Calculated properties

We ran DFT-PBEsol on the (010) surface of WMo in Cmme (8.9 Å film) and found that its work function is 4.78 eV. We ran PBEsol+D3(BJ) on SrCaGe in No. 62 (remark: doubtful: it includes the strain energy of another functional's geometry) and found that its formation energy is -0.76 eV/atom. When Pt2GeSi in Pmn21 is calculated with DFT-PBEsol, the volume is 15.5 Å³/atom. We ran DFT-PBE on Cu incorporated on the Zn sublattice (CuZn) (site 1 of 2) in ordered Mg0.25Zn0.75O in No. 38 (1 in 12) and found that its net spin moment of the cell is 0.999 μB and its largest spin moment on one atom is 0.567 μB. When a substitutional Zr dopant (ZrHf) in Hf in No. 63 (under +0.75% of biaxial strain in the (10-10) plane, 12.5% Zr) is calculated with DFT (LDA), the density of states within about 0.4 eV of the Fermi level is 0.942 states/eV per atom. When a (010)-oriented surface of ordered In0.5Al0.5GaS3 in No. 8 (3.7 Å film) is calculated with HSE06@PBE, the computed smallest direct gap is 2.466 eV. We ran DFT (LDA) on an ultrathin sheet of HfSnSe2Te2 in No. 6 (1 layer) (remark: doubtful) and found that its work function is 5.64 eV. We ran DFT-r2SCAN on the (100) surface of NiAg2Cu3 in C2/m (15.9 Å film) (remark: doubtful: it includes the strain energy of another functional's geometry) and found that its surface energy is 1.33 J/m2.